Calculated properties

1. Pb$_{2}$BiNbO$_{6}$ (No. 123): revTPSS density of states within about 0.2 eV of the Fermi level 0.202 states/eV per atom
2. 211 MAX phase V$_{2}$AlC, ε_[11$\bar{2}$0] = +1.2%, uniaxial: PBEsol density of states within about 0.2 eV of the Fermi level 0.558 states/eV per atom, energy relative to the unstrained cell 1.485 meV/atom, uniaxial stress, positive in tension 3.694 GPa